| Compound | Space group | Case | Theory | Remark | Result |
|---|---|---|---|---|---|
| the reaction CH3OH* → CH3* + OH* on Ir(211) precovered with 12.8 F per nm² | - | 1.09 nm² cell | rev-vdW-DF2 | the barrier may be far too high, as the path may not begin at the reactant's lowest pose | C-O bond length in the transition state (breaking bond) 2.33 Å; magnitude of the imaginary frequency at the transition state in the rigid-slab approximation 294 cm^-1; net adsorbate charge at the transition state from Bader analysis 0.19 e; ΔE_ZPE‡ for the forward reaction -0.14 eV |
| monoclinic HfO2 | - | C–La complex (C_O–La_Hf), charge-state-specific ground-state geometry | r2SCAN meta-GGA | the supercell may bias an open shell's anisotropy; not checked against measurements | lowest eigenvalue of the elastic dipole tensor in charge state 0 (positive for lattice expansion) 16.2 eV; middle principal value of the elastic dipole tensor Pij at q = 0 (positive = expands the crystal) 23.5 eV; largest principal value of the elastic dipole tensor in charge state 0 (positive for lattice expansion) 32.0 eV |
| a-InGaO (In:Ga = 2:1) | - | O atom (bonded to 2 In and 1 Ga; 3.38 Å from the defect) at an O vacancy with one H 2.8 Å away (charge -1; as H on metal; the missing O was bonded to 2 In and 2 Ga; the metals nearest to the vacant site are In at 1.8 Å, Ga at 1.9 Å, In at 2.2 Å, Ga at 2.5 Å and Ga at 3.6 Å) | r2SCAN meta-GGA | such values missed their lab check; a learned potential made the glass; metals trap two of the electrons, and in HSE06 such forms are almost never as stable as charge +1; includes a lasting rearrangement of the glass | ¹⁷O quadrupole coupling constant (C_Q) 4.60 MHz; asymmetry parameter of the nuclear quadrupole interaction 0.16 |
| α-Al2O3 | R-3c, #167 | Ga–vacancy complex (Ga_Al–V_Al), charge -1, spin 1, about C1 symmetry, nucleus: O with 3 Al at 1.87 to 1.99 Å, 7.0 Å from the atom with the most spin | r²SCAN on HSE06 geometries | in a test radical the isotropic part was over 25% off the all-electron value | a_iso(¹⁷O) -46.0 MHz; ¹⁷O dipolar hyperfine coupling T (A∥ = a_iso + 2T) -55.1 MHz |